Mg4La2IrRh(010) surface in Amm2, No. 38, 6.2 Å thin film by r2SCAN+SOC (remark: doubtful: it includes the strain energy of another functional's geometry) => E_surf 1.00 J/m^2